Simulation summary

HISS predicts that Ca6ZrSe8 (calcium zirconium selenide) (space group Fm-3m) has a computed band gap of 2.95 eV. DFT (r2SCAN) predicts that ordered In0.5Al0.5Sb (space group P-4m2) has a computed band gap of 0.93 eV.